First-principles data

Formula  Symmetry  System  Functional  Remark  Result
LiTaO3 (lithium tantalate)  R3c, No. 161  cleavage along the (10-11) plane, LiNbO3-type structure, corrugated cut with sides interlocking by 0.60 Å, O outermost on both sides  r2SCAN meta-GGA  this cut was chosen for its relaxed work, and a flat one may break fewer bonds  number of broken bonds per unit area 32.2 per nm²
AlN (aluminum nitride)  F-43m, No. 216  cleavage along the (111) plane, fracture surfaces ending in Al and N layers respectively, originally 1.89 Å apart  r2SCAN meta-GGA  -  number of broken bonds per unit area 12.1 per nm²; longitudinal elastic constant normal to the plane 477 GPa